Compound; Symmetry; Case; Functional; Remark; Defect formation energy [eV]
V7Rh; #229; neutral v_V defect (next to 2 Rh and 6 V), 32-atom cell, Rh-rich; LDA; doubtful: it includes the strain energy of another functional's geometry; 3.1
Sn5Ge3Si4; P1; neutral Si vacancy (next to 1 Si and 3 Sn), 24-atom cell, from the pure elements; AM05; doubtful: it includes the strain energy of another functional's geometry; 1.2
Au5SiSb; #123; neutral Sb_i defect, 28-atom cell, from the pure elements; HSE06; doubtful: it includes the strain energy of another functional's geometry; 2.4
Mg2HfSnO6; #146; neutral Sn_Hf defect, 40-atom cell, from the pure elements; r2SCAN+D3(BJ)-ATM; -; 5.5
Sn4SiGe3; #6; neutral V_Ge defect (next to 1 Si and 3 Sn), 32-atom cell, from the pure elements; PBEsol; doubtful: a label or description may not fit the structure that was computed; 0.4
LaZnSi; #109; neutral V_Si defect, 30-atom cell, from the pure elements; HSE06; doubtful: it includes the strain energy of another functional's geometry; 2.3
Sn3Ge2Si3; #25; neutral Cu_i defect, 32-atom cell, from the pure elements; MS1; doubtful: it includes the strain energy of another functional's geometry; 1.5
MgAu14Al; #123; neutral V_Au defect (site 5 of 5), 32-atom cell, from the pure elements; HSE06; doubtful: it includes the strain energy of another functional's geometry; 0.6